1. Au$_3$Sb$_2$F$_{18}$ (No. 14): r²SCAN+rVV10 in-plane conduction-band effective mass 11 mₑ, electron density-of-states effective mass 13 mₑ, effective DOS N$_c$ (T = 300 K) 1.2e+21 per cm³, separation between the lowest conduction band and the next one of the same spin 0.51 eV, m*$_{DOS}$,h 20 mₑ, VB effective density of states at 300 K 2.2e+21 per cm³
2. Co(OH)$_2$ (No. 12): r²SCAN+U+rVV10 in-plane conduction-band effective mass 0.64 mₑ, electron density-of-states effective mass 0.57 mₑ, effective DOS N$_c$ (T = 300 K) 1.1e+19 per cm³, separation between the lowest conduction band and the next one of the same spin 0.12 eV, hole effective mass 2.0 mₑ, intralayer hole effective mass 1.3 mₑ
3. K(H2S)(SH) (Cmc21): r²SCAN+rVV10 in-plane conduction-band effective mass 0.85 mₑ, electron density-of-states effective mass 2.5 mₑ, effective DOS N$_c$ (T = 300 K) 1e+20 per cm³, energy separation to the next conduction band 0.00 eV, hole effective mass 3.2 mₑ, intralayer hole effective mass 2.2 mₑ
4. LiBH4·H2O (P21/c): r²SCAN+rVV10 in-plane conduction-band effective mass 0.66 mₑ, electron density-of-states effective mass 0.65 mₑ, effective DOS N$_c$ (T = 300 K) 1.3e+19 per cm³, energy separation to the next conduction band 0.47 eV, hole effective mass 9.0 mₑ, intralayer hole effective mass 12 mₑ
5. Mg3(PO4)2·8H2O (C2/c): r²SCAN+rVV10 in-plane conduction-band effective mass 0.55 mₑ, electron density-of-states effective mass 0.54 mₑ, effective DOS N$_c$ (T = 300 K) 1e+19 per cm³, energy separation to the next conduction band 0.81 eV, hole effective mass 27 mₑ, intralayer hole effective mass 18 mₑ
6. AgSbS2 (P21/m): r²SCAN+rVV10 in-plane conduction-band effective mass 0.47 mₑ, electron density-of-states effective mass 0.70 mₑ, effective DOS N$_c$ (T = 300 K) 1.5e+19 per cm³, energy separation to the next conduction band 0.10 eV, hole effective mass 0.75 mₑ, intralayer hole effective mass 0.79 mₑ
7. YPoBr (No. 59): r²SCAN+rVV10 in-plane conduction-band effective mass 0.63 mₑ, electron density-of-states effective mass 1.4 mₑ, effective DOS N$_c$ (T = 300 K) 4.3e+19 per cm³, energy separation to the next conduction band 0.00 eV, hole effective mass 0.42 mₑ, intralayer hole effective mass 0.28 mₑ
8. LiAsO2 (P21/c): r²SCAN+rVV10 in-plane conduction-band effective mass 1.4 mₑ, electron density-of-states effective mass 4.8 mₑ, effective DOS N$_c$ (T = 300 K) 2.7e+20 per cm³, energy separation to the next conduction band 0.00 eV, hole effective mass 2.6 mₑ, intralayer hole effective mass 8.5 mₑ
9. MgMn$_5$Cl$_{12}$ (No. 12): r²SCAN+U+rVV10 in-plane conduction-band effective mass 1.2 mₑ, electron density-of-states effective mass 4.0 mₑ, effective DOS N$_c$ (T = 300 K) 2e+20 per cm³, separation between the lowest conduction band and the next one of the same spin 0.04 eV, E$_{CBM}$(opposite spin) − E$_{CBM}$ 0.27 eV, hole effective mass 2.9 mₑ
10. YScS$_2$Br$_2$ (No. 25): r²SCAN+rVV10 in-plane conduction-band effective mass 1.4 mₑ, electron density-of-states effective mass 2.3 mₑ, effective DOS N$_c$ (T = 300 K) 9e+19 per cm³, energy separation to the next conduction band 0.41 eV, hole effective mass 0.83 mₑ, intralayer hole effective mass 0.58 mₑ
11. NbOCl$_2$ (No. 12): r²SCAN+rVV10 in-plane conduction-band effective mass 0.66 mₑ, electron density-of-states effective mass 1.4 mₑ, effective DOS N$_c$ (T = 300 K) 4.3e+19 per cm³, energy separation to the next conduction band 0.29 eV, hole effective mass 21 mₑ, intralayer hole effective mass 24 mₑ
12. CdC$_{10}$N$_2$H$_8$I$_2$ (No. 65): r²SCAN+rVV10 in-plane conduction-band effective mass 3.8 mₑ, electron density-of-states effective mass 4.4 mₑ, effective DOS N$_c$ (T = 300 K) 2.3e+20 per cm³, energy separation to the next conduction band 1.07 eV, hole effective mass 0.87 mₑ, intralayer hole effective mass 0.59 mₑ